r2SCAN meta-GGA gives the (100) surface of Na2PtSe2 (space group Cmc21) (3.7 Å film) a conduction band minimum below the vacuum level of 3.01 eV. HSE06 hybrid DFT predicts that the (10-10) surface of Rb2AgCoCl6 (space group P-3m1) (17.8 Å film) has a conduction band minimum below the vacuum level of 3.36 eV. vdW-DF-C09 predicts that the (110) facet of BaScAgS₂Se (space group Cmcm, no. 63) (film thickness 7.7 Å) has a conduction band minimum below the vacuum level of 2.49 eV. DFT (PBEsol) predicts that the (001) facet of Ba₂PN₃ (space group P-1, no. 2) (film thickness 18.8 Å) has a conduction band minimum below the vacuum level of 1.61 eV. DFT (PBEsol) gives the (11-20) surface of LuCuO2 (space group R-3m) (6.8 Å film) a conduction band minimum below the vacuum level of 2.24 eV. BLYP gives the (10-10) facet of MgO (space group P6₃mc, no. 186) (film thickness 11.3 Å) a conduction band minimum below the vacuum level of 2.84 eV. Experiment gives MgO (rocksalt, Fm-3m) an electron affinity of 0.85 eV (300 K). HSE06 hybrid DFT gives the (11-20) surface of RbLiRhF6 (space group P312) (7.9 Å film) a conduction band minimum below the vacuum level of 6.90 eV. HSE06 hybrid DFT gives the (001) facet of MnTiF₆ (space group Fm-3m, no. 225) (film thickness 4.0 Å) a conduction band minimum below the vacuum level of 4.37 eV. HLE17 gives the (11-20) facet of CsAcS₂ (space group R-3m, no. 166) (film thickness 6.6 Å) a conduction band minimum below the vacuum level of 2.05 eV. SCAN+rVV10 predicts that a sheet of BiTe₂Br₄ (space group P-1, no. 2) (1L nanosheet) has a conduction band minimum below the vacuum level of 5.62 eV. DFT (PBEsol) predicts that the (110) facet of InGaNAs (space group Pmc2₁, no. 26) (film thickness 13.2 Å) has a conduction band minimum below the vacuum level of 4.68 eV. DFT (PBEsol) predicts that the (110) facet of SnHg₃Se₄ (space group Pmn2₁, no. 31) (film thickness 11.4 Å) has a conduction band minimum below the vacuum level of 3.90 eV.